DFT results

1. Y2Ge2O7 (C2/c, No. 15): LDA hole mass (harmonic mean over directions) 2.216 m_e
2. NbVBr6 (Fm-3m, No. 225), pressurized to 2 GPa: r²SCAN density of states within about 0.2 eV of the Fermi level 0.506 states/eV per atom, spin polarisation near the Fermi level -95.68 %, largest spin moment on one atom 2.529 μB
3. HfNbSe2Te2 (C2/m, No. 12), biaxially strained by -1% in the (100) plane: rev-vdW-DF2 volume 25.3 Å³ per atom
4. Cu4CoSn2S7 (C2, No. 5): GGA-PBEsol (remark: not the ground state) volume 19.0 Å³ per atom
5. ordered Sn0.25Ge0.125Si0.625 (Imm2, No. 44): GGA-PBEsol longitudinal speed of sound in a polycrystal 5.704 km/s, transverse speed of sound in a polycrystal 3.305 km/s, elastic Debye temperature 380.1 K
6. Ru3Co2Al5 (R-3m, No. 166), pressurized to 3 GPa: r²SCAN reflectance at 589 nm 40.89 %, refractive index at 589 nm 2.914, extinction coefficient at 589 nm 2.097, refractive index at 193 nm 2.493, extinction coefficient at 193 nm 1.428
7. K2InBiI6 (R3): PET-MAD-S 1.6 (machine-learned potential) lowest optical phonon at the zone centre (negative if imaginary) 26.26 cm⁻¹
8. HfZr3Ti3Ga (P3m1, No. 156): GGA-PBEsol density of states within about 0.4 eV of the Fermi level 1.068 states/eV per atom